{"formula": "Ru(0001) on Ti-ended Ti2AlC(0001) (211 MAX structure)", "xc": "r²SCAN+rVV10", "remark": "this method failed its lab check", "interfacial cleavage energy [J/m2]": 5.66, "min(W_sep, 2γ_metal) [J/m2]": 5.66, "contact angle [deg]": 42}
{"formula": "hexagonal Co(10-11) on top of tetragonal AgInSe2(110)", "xc": "r²SCAN+rVV10", "remark": "this method failed a lab check: work of separation", "work of separation (WoS) [J/m2]": 1.75}
{"formula": "orthorhombic Ag2O3(010) on top of rock-salt LiI(110)", "xc": "r²SCAN+rVV10", "work of separation (WoS) [J/m2]": 1.25, "shortest nearest-neighbor distance across the interface [Å]": 1.88, "interface dipole Δ [eV]": 0.76}
{"formula": "trigonal Sb2Te(0001) on top of AlB2-type YSi2(10-11)", "xc": "r²SCAN+rVV10", "work of separation (WoS) [J/m2]": 0.66, "shortest nearest-neighbor distance across the interface [Å]": 2.82, "contact potential across the interface [eV]": 0.26}